Simulation summary

In₂BP₃ (I-4m2, tetragonal)
functional: PBEsol
C33: 156.3 GPa
C44: 49.41 GPa
isotropic Poisson ratio (VRH): 0.297
Vickers hardness predicted by an empirical model: 6.161 GPa
longitudinal sound velocity vl (polycrystalline): 5.532 km/s
polycrystalline shear wave velocity: 2.975 km/s

Ba₅Sr₄ (I4/mmm, tetragonal)
functional: PBEsol
C33: 12.98 GPa
C44: 12.68 GPa
isotropic Poisson ratio (VRH): 0.260

Sr6InAl (I4/mmm)
functional: PBEsol
C33: 24.31 GPa
C44: 14.02 GPa
isotropic Poisson ratio (VRH): 0.239
longitudinal sound velocity vl (polycrystalline): 3.168 km/s
polycrystalline shear wave velocity: 1.855 km/s
Debye temperature ΘD from the average sound velocity: 177.1 K

TaNb₆Co₆ (R-3m, rhombohedral)
functional: r2SCAN
C33: 382.6 GPa
C44: 87.29 GPa
isotropic Poisson ratio (VRH): 0.294
longitudinal sound velocity vl (polycrystalline): 6.135 km/s
polycrystalline shear wave velocity: 3.316 km/s
Debye temperature ΘD from the average sound velocity: 456.0 K

Ru4IrNi2 (P3m1)
functional: PBEsol
C33: 555.6 GPa
C44: 112.1 GPa
isotropic Poisson ratio (VRH): 0.300

NiAuSn4 (P4/mmm)
functional: PBEsol
C33: 134.5 GPa
C44: 6.05 GPa
isotropic Poisson ratio (VRH): 0.414

La₃Bi₂S (P-3m1, trigonal)
functional: PBEsol
C33: 85.51 GPa
C44: 52.56 GPa
isotropic Poisson ratio (VRH): 0.274
longitudinal sound velocity vl (polycrystalline): 3.714 km/s
polycrystalline shear wave velocity: 2.071 km/s
Debye temperature ΘD from the average sound velocity: 217.7 K

Y₈SnSb₃Te₄ (R-3m, rhombohedral)
functional: PBEsol
C33: 92.87 GPa
C44: 56.73 GPa
isotropic Poisson ratio (VRH): 0.258

W₅MoAl₂ (P-4m2, tetragonal)
functional: r2SCAN
C33: 512.9 GPa
C44: 126.0 GPa
isotropic Poisson ratio (VRH): 0.260
longitudinal sound velocity vl (polycrystalline): 5.649 km/s
polycrystalline shear wave velocity: 3.219 km/s
Debye temperature ΘD from the average sound velocity: 428.8 K

IrGa₂ (P-62m, hexagonal)
functional: PBEsol
C33: 202.7 GPa
C44: 57.30 GPa
isotropic Poisson ratio (VRH): 0.355
longitudinal sound velocity vl (polycrystalline): 4.475 km/s
polycrystalline shear wave velocity: 2.121 km/s
Debye temperature ΘD from the average sound velocity: 290.1 K

MoRh₄ (I4/mmm, tetragonal)
functional: r2SCAN
C33: 440.7 GPa
C44: 177.3 GPa
isotropic Poisson ratio (VRH): 0.276
longitudinal sound velocity vl (polycrystalline): 6.261 km/s
polycrystalline shear wave velocity: 3.482 km/s
Debye temperature ΘD from the average sound velocity: 478.2 K

Ru2CuO6 (P42/mnm)
functional: PBEsol
C33: 409.9 GPa
C44: 94.19 GPa
isotropic Poisson ratio (VRH): 0.344

Sc2TeSe (P63/mmc)
functional: PBEsol
C33: 134.7 GPa
C44: 73.62 GPa
isotropic Poisson ratio (VRH): 0.271
longitudinal sound velocity vl (polycrystalline): 4.998 km/s
polycrystalline shear wave velocity: 2.801 km/s
Debye temperature ΘD from the average sound velocity: 332.8 K

InAu₇Ge₂ (I4/mmm, tetragonal)
functional: r2SCAN
C33: 127.2 GPa
C44: 17.86 GPa
isotropic Poisson ratio (VRH): 0.452
longitudinal sound velocity vl (polycrystalline): 2.954 km/s
polycrystalline shear wave velocity: 0.876 km/s
Debye temperature ΘD from the average sound velocity: 111.4 K

VPd₇ (I4/mmm, tetragonal)
functional: PBEsol
C33: 278.6 GPa
C44: 108.6 GPa
isotropic Poisson ratio (VRH): 0.332
longitudinal sound velocity vl (polycrystalline): 5.239 km/s
polycrystalline shear wave velocity: 2.625 km/s
Debye temperature ΘD from the average sound velocity: 361.2 K

SrCrNiP2 (I-4m2)
functional: PBEsol
C33: 95.28 GPa
C44: 47.14 GPa
isotropic Poisson ratio (VRH): 0.250
longitudinal sound velocity vl (polycrystalline): 5.583 km/s
polycrystalline shear wave velocity: 3.223 km/s
Debye temperature ΘD from the average sound velocity: 417.2 K

Y3InO (P63/mmc)
functional: HSE06
C33: 145.9 GPa
C44: 43.70 GPa
isotropic Poisson ratio (VRH): 0.229

Y3Pt2Ni (P4/mmm)
functional: optPBE-vdW
C33: 163.0 GPa
C44: 34.88 GPa
isotropic Poisson ratio (VRH): 0.333

InGa₄PSb₄ (R3m, rhombohedral)
functional: PBEsol
C33: 106.0 GPa
C44: 26.39 GPa
isotropic Poisson ratio (VRH): 0.274
Vickers hardness predicted by an empirical model: 4.234 GPa
longitudinal sound velocity vl (polycrystalline): 4.080 km/s
polycrystalline shear wave velocity: 2.276 km/s

HfNi4 (I4/m)
functional: PBEsol
C33: 246.9 GPa
C44: 92.94 GPa
isotropic Poisson ratio (VRH): 0.368
longitudinal sound velocity vl (polycrystalline): 4.953 km/s
polycrystalline shear wave velocity: 2.265 km/s
Debye temperature ΘD from the average sound velocity: 330.6 K

Cs2HfBr5I (I4mm)
functional: PBEsol
C33: 16.30 GPa
C44: 7.59 GPa
isotropic Poisson ratio (VRH): 0.264
longitudinal sound velocity vl (polycrystalline): 1.959 km/s
polycrystalline shear wave velocity: 1.110 km/s
Debye temperature ΘD from the average sound velocity: 110.9 K

Al₂Se₂Te (I4₁md, tetragonal)
functional: r2SCAN
C33: 45.51 GPa
C44: 20.87 GPa
isotropic Poisson ratio (VRH): 0.210
longitudinal sound velocity vl (polycrystalline): 3.671 km/s
polycrystalline shear wave velocity: 2.224 km/s
Debye temperature ΘD from the average sound velocity: 238.5 K

IrRh₄In₅ (P4/mmm, tetragonal)
functional: PBEsol
C33: 215.6 GPa
C44: 92.39 GPa
isotropic Poisson ratio (VRH): 0.332
longitudinal sound velocity vl (polycrystalline): 4.747 km/s
polycrystalline shear wave velocity: 2.382 km/s
Debye temperature ΘD from the average sound velocity: 313.8 K

Zr₂VAuN (P4/mmm, tetragonal)
functional: PBEsol
C33: 393.4 GPa
C44: 73.06 GPa
isotropic Poisson ratio (VRH): 0.313